Simulation summary

At the r2SCAN level, RhGaGe2 [Cmcm, #63] shows a Rh 4d electron count per atom (filled states) of 8.3, an occupied Rh 4d band centre relative to EF of -3.54 eV, a Ga 4s electron count per atom (filled states) of 1.3, an occupied Ga 4s band centre relative to EF of -6.15 eV, a Ga 4p electron count per atom (filled states) of 1.7 and an occupied Ga 4p band centre relative to EF of -4.87 eV.

At the r2SCAN+U level, Rb2KUCl6 [C2/m, #12] shows a Rb 4p electron count per atom (filled states) of 6.0, an occupied Rb 4p band centre relative to the VBM of -11.82 eV, a K 3p electron count per atom (filled states) of 6.0, an occupied K 3p band centre relative to the VBM of -14.16 eV, a U 6d electron count per atom (filled states) of 1.7 and a U 5f electron count per atom (filled states) of 3.2.